Simulation summary

Crystal, Space group, Case, Theory, Remark, Result, experiment
triclinic Mo2TiHfO10, "P-1, #2", +0.8% uniaxial strain along [001], DFT (r2SCAN), doubtful, m_h* (harmonic average over directions) 0.657 m₀, -
tetragonal GaCd2LiSe4, "I-42m, #121", -, vdW-DF-C09, -, m_h* (harmonic average over directions) 0.334 m₀, -
orthorhombic La2NaO3H, "Immm, #71", -, r²SCAN+rVV10, -, m_h* (harmonic average over directions) 2.659 m₀, -
tetragonal RuBaO4, "I4_1/amd, #141", -, OFR2, doubtful, m_h* (harmonic average over directions) 4.537 m₀, -
trigonal HgMg5S4Se2, "P3m1, #156", -, WC, -, m_h* (harmonic average over directions) 0.446 m₀, -
KLaSn2O6, P4/mmm, "+2.4% uniaxial strain along [100], other dimensions held", DFT (r2SCAN), doubtful, m_h* (harmonic average over directions) 1.892 m₀; E_strain 6.456 meV/atom, -
tetragonal LiBaSeF, "P4/nmm, #129", -, DFT (PBEsol), -, m_h* (harmonic average over directions) 0.823 m₀; Hill shear modulus 26.47 GPa; modulus of elasticity (Hill average) 66.32 GPa; second-order elastic constant C11 91.13 GPa; second-order elastic constant C12 19.81 GPa, -
MoH3F3, R3m, -, r²SCAN+rVV10, -, m_h* (harmonic average over directions) 1.532 m₀, -
NiO, R-3m, +0.75% uniaxial strain along [1-100], hybrid DFT (HSE06), doubtful, m_h* (harmonic average over directions) 0.895 m₀, "unstrained NiO (rocksalt, Fm-3m): hole mass 6 m_e"
monoclinic PbSr2B3P3O15, "C2, #5", +3% uniaxial strain along [100], DFT (PBEsol), doubtful, m_h* (harmonic average over directions) 1.609 m₀, -
trigonal Zn3Mg3SeTe5, "P3m1, #156", -, DFT (PBEsol), -, m_h* (harmonic average over directions) 0.336 m₀, -
monoclinic TiK2Br4I2, "C2/m, #12", at 1.5 GPa, DFT (r2SCAN), -, m_h* (harmonic average over directions) 1.036 m₀; median optical transition energy E_med 4.187 eV, -
triclinic Pb2Te3, "P1, #1", -, DFT (r2SCAN), -, m_h* (harmonic average over directions) 0.366 m₀, -
Sr2ZrPbO6, R3, -, HLE17, -, m_h* (harmonic average over directions) 2.365 m₀, -
CuAgAl2S2Te2, C2, P1 order with 50% unlike pairs, DFT (PBEsol), doubtful, m_h* (harmonic average over directions) 0.481 m₀, -
Li4In2Al2Se3S5, P1, -, DFT (PBEsol), doubtful, m_h* (harmonic average over directions) 0.668 m₀, -
monoclinic W4S3Se5, "Pm, #6", -0.8% biaxial strain in the (001) plane, rev-vdW-DF2, -, m_h* (harmonic average over directions) 0.864 m₀; E_strain 2.075 meV/atom; average of the two in-plane principal stresses (tension taken as positive) -2.042 GPa, -
orthorhombic MgSrO2, "Cmcm, #63", -, DFT (r2SCAN), -, m_h* (harmonic average over directions) 1.271 m₀, -
Ca4Zr3O10, I4/mmm, at 4 GPa, r²SCAN+rVV10, -, m_h* (harmonic average over directions) 1.355 m₀, -
cubic NbScPb2O6, "Fm-3m, #225", -, DFT (PBEsol), -, m_h* (harmonic average over directions) 0.450 m₀, -
tetragonal Mn2GeSe4, "I-42m, #121", -, HLE16, doubtful, m_h* (harmonic average over directions) 3.493 m₀, -
monoclinic B6As5Sb, "Cm, #8", -2% biaxial strain in the (001) plane, DFT (PBEsol), -, m_h* (harmonic average over directions) 0.233 m₀; E_strain 11.26 meV/atom; average of the two in-plane principal stresses (tension taken as positive) -6.436 GPa, -
monoclinic Mg5CaSe6, "C2/m, #12", -0.8% biaxial strain in the (100) plane, WC, -, m_h* (harmonic average over directions) 0.366 m₀; E_strain 1.109 meV/atom; average of the two in-plane principal stresses (tension taken as positive) -1.054 GPa, -
tetragonal AsVO4, "I4_1/a, #88", -, DFT (r2SCAN), -, m_h* (harmonic average over directions) 0.828 m₀; median optical transition energy E_med 4.361 eV, -